DFT-PBEsol predicts that the Al self-interstitial in Zr4Al3 (space group P6/mmm) (remark: not checked against measurements) has an effective E_f of the defect in stoichiometric material at 300 °C of 4.08 eV.

DFT-PBEsol predicts that the Ni self-interstitial in NiSi2 (space group Fm-3m) (remark: not checked against measurements; which defect holds an off-stoichiometry is unsure) has an effective E_f of the defect in stoichiometric material at 300 °C of 2.20 eV.

RPBE predicts that the La vacancy on Si-terminated ThSi2-type LaSi2(001) (ideal cut, lowest-energy termination) (remark: not checked against measurements; its lowest form is 2 × Si vacancy plus Si on La's site plus Si adatom; this ideal face wouldn't be stable in equilibrium) has an effective formation energy, measured from the perfectly stoichiometric bulk crystal at 300 °C of -0.77 eV.

DFT-PBEsol gives V_Al-V_Nb divacancy in Al3Nb (space group I4/mmm) (D0_22 structure) (remark: the same calculation in r2SCAN missed its lab check on diffusion in compounds) an effective E_f of the defect in stoichiometric material at 300 °C of 3.49 eV.